1. LaBi2O4Cl (space group P4/mmm): r2SCAN shifted to the HSE06 gap long-wavelength limit of the optical refractive index n_∞ 2.23, optical dielectric constant 4.97, refractive index n (λ = 589 nm) 2.32, birefringence Δn at long wavelengths 0.121, birefringence at a wavelength of 589 nm 0.127, photon energy at which the direct absorption coefficient reaches 1 μm⁻¹ 2.88 eV
2. BeFe2PaO6 (space group P1, no. 1): r2SCAN+U shifted to the HSE06 gap long-wavelength limit of the optical refractive index n_∞ 2.21, optical dielectric constant 4.89, refractive index n (λ = 589 nm) 2.43, birefringence Δn at long wavelengths 0.194, birefringence at a wavelength of 589 nm 0.432, photon energy at which the direct absorption coefficient reaches 1 μm⁻¹ 1.92 eV
3. barium imide (BaNH) (space group Cmcm, no. 63): r2SCAN shifted to the HSE06 gap long-wavelength limit of the optical refractive index n_∞ 2.03, optical dielectric constant 4.12, refractive index n (λ = 589 nm) 2.13, birefringence Δn at long wavelengths 0.052, birefringence at a wavelength of 589 nm 0.048, photon energy at which the direct absorption coefficient reaches 1 μm⁻¹ 2.74 eV
4. Sr3PtGa10O20 (space group C2/m, no. 12): r2SCAN shifted to the HSE06 gap long-wavelength limit of the optical refractive index n_∞ 1.83, optical dielectric constant 3.35, refractive index n (λ = 589 nm) 1.86, birefringence Δn at long wavelengths 0.058, birefringence at a wavelength of 589 nm 0.063, reciprocal dispersive power 38
5. Ag2PbZrF8 (space group Pmmm, no. 47): r2SCAN shifted to the HSE06 gap long-wavelength limit of the optical refractive index n_∞ 1.69, optical dielectric constant 2.85, refractive index n (λ = 589 nm) 1.71, birefringence Δn at long wavelengths 0.009, birefringence at a wavelength of 589 nm 0.011, reciprocal dispersive power 46
6. FrKH2 (space group R-3m, no. 166): r2SCAN+rVV10 shifted to the HSE06 gap long-wavelength limit of the optical refractive index n_∞ 1.73, optical dielectric constant 3.00, refractive index n (λ = 589 nm) 1.80, birefringence Δn at long wavelengths 0.007, birefringence at a wavelength of 589 nm 0.014, reciprocal dispersive power 13
7. K2Mg2TeO6 (space group C2/m): r2SCAN shifted to the HSE06 gap long-wavelength limit of the optical refractive index n_∞ 1.68, optical dielectric constant 2.83, refractive index n (λ = 589 nm) 1.70, birefringence Δn at long wavelengths 0.030, birefringence at a wavelength of 589 nm 0.031, reciprocal dispersive power 50
8. Bi2TeS2 (space group R3m, no. 160): r2SCAN shifted to the HSE06 gap + spin-orbit coupling long-wavelength limit of the optical refractive index n_∞ 4.56, optical dielectric constant 20.8, refractive index n (λ = 589 nm) 4.99, birefringence Δn at long wavelengths 0.729, birefringence at a wavelength of 589 nm 0.002, photon energy at which the direct absorption coefficient reaches 1 μm⁻¹ 0.47 eV
9. CsKGeF6 (space group P312, no. 149): r2SCAN shifted to the HSE06 gap long-wavelength limit of the optical refractive index n_∞ 1.36, optical dielectric constant 1.85, refractive index n (λ = 589 nm) 1.37, birefringence Δn at long wavelengths 0.005, birefringence at a wavelength of 589 nm 0.005, reciprocal dispersive power 98
10. Sr6Ge2NF (space group Fm-3m, no. 225): r2SCAN+rVV10 shifted to the HSE06 gap long-wavelength limit of the optical refractive index n_∞ 3.98, optical dielectric constant 15.9, refractive index n (λ = 589 nm) 3.25, photon energy at which the direct absorption coefficient reaches 1 μm⁻¹ 0.38 eV, calculated optical absorption onset relative to E_g 0.01 eV, photon energy at which the direct absorption coefficient reaches 10 μm⁻¹ 1.05 eV
11. CaBiO3 (space group R3, no. 146): r2SCAN shifted to the HSE06 gap long-wavelength limit of the optical refractive index n_∞ 2.14, optical dielectric constant 4.58, refractive index n (λ = 589 nm) 2.25, birefringence Δn at long wavelengths 0.109, birefringence at a wavelength of 589 nm 0.147, reciprocal dispersive power 9.4
12. Li2Mn5O10 (space group P-1): r2SCAN+U shifted to the HSE06 gap long-wavelength limit of the optical refractive index n_∞ 2.52, optical dielectric constant 6.35, refractive index n (λ = 589 nm) 3.90, birefringence Δn at long wavelengths 0.428, birefringence at a wavelength of 589 nm 2.935, photon energy at which the direct absorption coefficient reaches 1 μm⁻¹ 2.06 eV
13. MnAs3O9 (space group C222_1, no. 20): r2SCAN+U shifted to the HSE06 gap long-wavelength limit of the optical refractive index n_∞ 1.93, optical dielectric constant 3.73, refractive index n (λ = 589 nm) 2.05, birefringence Δn at long wavelengths 0.145, birefringence at a wavelength of 589 nm 0.259, photon energy at which the direct absorption coefficient reaches 1 μm⁻¹ 2.30 eV
14. Tl2SnTeO6 (space group P-31c, no. 163): r2SCAN+rVV10 shifted to the HSE06 gap long-wavelength limit of the optical refractive index n_∞ 2.09, optical dielectric constant 4.36, refractive index n (λ = 589 nm) 2.18, birefringence Δn at long wavelengths 0.043, birefringence at a wavelength of 589 nm 0.053, reciprocal dispersive power 14
15. RaAt2 (space group Fm-3m, no. 225): r2SCAN+rVV10 shifted to the HSE06 gap long-wavelength limit of the optical refractive index n_∞ 2.03, optical dielectric constant 4.14, refractive index n (λ = 589 nm) 2.12, reciprocal dispersive power 17, photon energy at which the direct absorption coefficient reaches 1 μm⁻¹ 3.76 eV, calculated optical absorption onset relative to E_g 0.34 eV
16. LiY2TaO6 (space group R3, no. 146): r2SCAN shifted to the HSE06 gap long-wavelength limit of the optical refractive index n_∞ 1.93, optical dielectric constant 3.72, refractive index n (λ = 589 nm) 1.96, birefringence Δn at long wavelengths 0.043, birefringence at a wavelength of 589 nm 0.046, reciprocal dispersive power 42